With HSE06, we obtain for triclinic Ba3Pt3F16 (space group P-1) a computed electronic band gap of 3.12 eV.
Calculations on PbLuCuSe3 (space group Cmcm) with HSE06 yield a computed electronic band gap of 1.86 eV.
With r²SCAN+U+rVV10, we obtain for K2MnF5 (space group C2/c) a magnetic moment per atom of 0.00 μB/atom.
With r²SCAN+rVV10, we obtain for rhombohedral La2BiTeI (space group R3m) a magnetic moment per atom of 0.00 μB/atom.
With HSE06, we obtain for triclinic Sm3(BO3)S3 (space group P-1) (remark: 4f levels left out) a computed electronic band gap of 2.35 eV.
Calculations on triclinic Ni9Ga (space group P-1) with PBE yield a maximum local moment m_max of 0.52 μB, a magnetization of 0.43 T, an unsigned degree of spin polarisation at EF of 73 % and an energy of the lowest non-ferromagnetic order relative to the ferromagnetic state of 24 meV per magnetic atom.
Calculations on tetragonal Mn2Co2N (space group P4/mmm) (transition: Curie) with r2SCAN yield an energy of the spin-disordered state relative to the magnetically ordered state of 160 meV per spin, a ratio of spin-disordered to spin-ordered local moment magnitude of 93 % and a pressure change ΔP induced by magnetic disorder of 0.0 GPa.
Calculations on trigonal TlAg2AuS2 (space group P-31m) with HSE06 yield an atomic volume of 29.3 Å^3/atom.
With r2SCAN, we obtain for orthorhombic KC2N3 (space group Imm2) a heat of formation of -0.09 eV/atom.
With r2SCAN, we obtain for monoclinic Sr2MnOsO6 (space group C2/m) an atomic volume of 12.0 Å^3/atom.
With r²SCAN+U+rVV10, we obtain for KNaMn2O4 (space group Pmn21) a maximum local moment m_max of 3.30 μB, a magnetization of 0.00 T and an energy of the lowest non-ferromagnetic order relative to the ferromagnetic state of -61.8 meV per magnetic atom.
With HSE06, we obtain for Zn3As2 (space group P-4m2) (no spin) a mass per unit volume of 5.63 g/cc. In experiments on Zn3As2 (phase not stated), the density is 5.609 g/cm³ (300 K, X-ray).
With r²SCAN+D4, we obtain for triclinic C2NS2Cl3 (space group P-1) a computed electronic band gap of 1.96 eV.
With r2SCAN, we obtain for hexagonal LaMn2Ni3 (space group P6/mmm) a mass per unit volume of 7.44 g/cc, a signed distance to the hull of all other phases (positive above) of 44 meV/atom, an E_coh of 4.30 eV/atom and a DOS at the Fermi level of 0.57 per eV per atom.
With r2SCAN, we obtain for hexagonal Hf2Te (space group P63/mmc) an atomic volume of 23.5 Å^3/atom.
With r2SCAN, we obtain for orthorhombic NiSn3 (space group Cmce) a heat of formation of -0.02 eV/atom.